DFT results

crystal & space group & case & theory & result \\
\hline
Ru$_{4}$IrNi$_{2}$ & P3m1 & - & DFT-r2SCAN & density of states N(E) averaged over approximately E$_{F}$ ± 0.4 eV 1.089 states/eV per atom \\
L12 TaRh$_{3}$ & - & Cu$_\text{Ta}$, sublattice concentration 1/8 & DFT-PBEsol & density of states N(E) averaged over approximately E$_{F}$ ± 0.4 eV 0.752 states/eV per atom \\
Sc$_{5}$CO$_{5}$ & C2/m & V$_\text{O}$ (q = 0) (site 3 of 3), 33-atom simulation cell & DFT-r2SCAN & density of states N(E) averaged over approximately E$_{F}$ ± 0.4 eV 0.201 states/eV per atom \\
Ni$_{2}$In$_{2}$Bi & P3m1 & - & DFT-r2SCAN & density of states N(E) averaged over approximately E$_{F}$ ± 0.4 eV 0.487 states/eV per atom \\
Ag$_{5}$Cu$_{4}$ & C2/m & - & DFT-r2SCAN & density of states N(E) averaged over approximately E$_{F}$ ± 0.4 eV 0.286 states/eV per atom \\
Sr$_{3}$Au$_{2}$Sn$_{2}$ & C2/m & Au$_\text{Sn}$ (q = 0), 28-atom simulation cell & HISS & density of states N(E) averaged over approximately E$_{F}$ ± 0.4 eV 0.366 states/eV per atom \\
Ir$_{2}$ZnAl & P4/mmm & Cu$_\text{Ir}$, sublattice concentration 1/16 & DFT-r2SCAN & density of states N(E) averaged over approximately E$_{F}$ ± 0.4 eV 0.246 states/eV per atom \\
Zr2AuGe2 & P4/mbm & - & OFR2 & density of states N(E) averaged over approximately E$_{F}$ ± 0.4 eV 0.418 states/eV per atom \\
BaSr3Pd & I4mm & neutral Ba interstitial, 25-atom cell & rev-vdW-DF2 & density of states N(E) averaged over approximately E$_{F}$ ± 0.4 eV 0.859 states/eV per atom \\
LaCoPdSb$_{2}$ & Cmme & Fe$_\text{Co}$, sublattice concentration 1/6 & DFT-r2SCAN & density of states N(E) averaged over approximately E$_{F}$ ± 0.4 eV 0.509 states/eV per atom \\
Y$_{4}$AsPSe$_{2}$ & P2/m & V$_\text{P}$ (q = 0), 32-atom simulation cell & DFT-r2SCAN & density of states N(E) averaged over approximately E$_{F}$ ± 0.4 eV 0.374 states/eV per atom \\
ScTi5Co6 & C2/m & - & DFT-r2SCAN & density of states N(E) averaged over approximately E$_{F}$ ± 0.4 eV 0.534 states/eV per atom; spin polarization around the Fermi energy 60.77 %; largest single-site spin moment (m$_{max}$) 1.382 Bohr magnetons \\
AgRhF$_{5}$ & C2/c & V$_\text{F}$ (q = 0) (site 1 of 3), 28-atom simulation cell & BLYP & density of states N(E) averaged over approximately E$_{F}$ ± 0.4 eV 0.634 states/eV per atom; spin polarization around the Fermi energy -47.39 %; total spin magnetic moment of the cell 4.995 Bohr magnetons; largest single-site spin moment (m$_{max}$) 0.814 Bohr magnetons \\
La$_{6}$In$_{2}$C & Fm$\bar{3}$m & - & DFT-r2SCAN & density of states N(E) averaged over approximately E$_{F}$ ± 0.4 eV 0.919 states/eV per atom \\
TaTi2SnSe8 & P3m1 & Bi substituting for Ti (site 2 of 2), 25% Bi & r2SCAN+rVV10+SOC & density of states N(E) averaged over approximately E$_{F}$ ± 0.4 eV 0.362 states/eV per atom \\
Y$_{2}$MnPt$_{3}$Al$_{4}$ & C222 & Tl$_\text{Al}$ (site 2 of 3), sublattice concentration 1/12 & DFT-r2SCAN & density of states N(E) averaged over approximately E$_{F}$ ± 0.4 eV 0.568 states/eV per atom; spin polarization around the Fermi energy -3.47 %; total spin magnetic moment of the cell 10.09 Bohr magnetons; largest single-site spin moment (m$_{max}$) 3.762 Bohr magnetons \\
Mo$_{3}$Ru$_{2}$Ni & P$\bar{6}$m2 & V$_\text{Ru}$ (q = 0), 54-atom simulation cell & DFT-r2SCAN & density of states N(E) averaged over approximately E$_{F}$ ± 0.4 eV 0.883 states/eV per atom \\
Y$_{2}$ZrIr$_{3}$ & P6$_{3}$/mmc & - & DFT (LDA) & density of states N(E) averaged over approximately E$_{F}$ ± 0.4 eV 0.622 states/eV per atom \\
Sr$_{5}$Cu$_{3}$ & Fmmm & Pd$_\text{Cu}$ (8-fold site), sublattice concentration 1/12 & DFT-r2SCAN & density of states N(E) averaged over approximately E$_{F}$ ± 0.4 eV 0.646 states/eV per atom \\
Zr4TiC5 & C2/m & Sc substituting for Zr (site 1 of 2), 1 in 12 & HSE12s & density of states N(E) averaged over approximately E$_{F}$ ± 0.4 eV 0.134 states/eV per atom \\
CoAg$_{2}$Al$_{2}$ & R3m & Cu$_\text{Co}$, sublattice concentration 1/7 & DFT-PBEsol & density of states N(E) averaged over approximately E$_{F}$ ± 0.4 eV 0.567 states/eV per atom; spin polarization around the Fermi energy -23.20 %; total spin magnetic moment of the cell 5.462 Bohr magnetons; largest single-site spin moment (m$_{max}$) 0.972 Bohr magnetons \\
Ba$_{2}$MgAl$_{3}$Ge$_{4}$ & C222 & Ga$_\text{Al}$ (5-fold site), sublattice concentration 1/9 & HISS & density of states N(E) averaged over approximately E$_{F}$ ± 0.4 eV 0.221 states/eV per atom \\
W$_{3}$Mo$_{5}$ & Im$\bar{3}$m & Pb$_\text{Mo}$ (next to 8 Mo), sublattice concentration 1/20 & rev-vdW-DF2 & density of states N(E) averaged over approximately E$_{F}$ ± 0.4 eV 0.559 states/eV per atom \\
Ta$_{2}$Nb$_{5}$Pd & I4/mmm & - & r2SCAN+SOC & density of states N(E) averaged over approximately E$_{F}$ ± 0.4 eV 0.986 states/eV per atom \\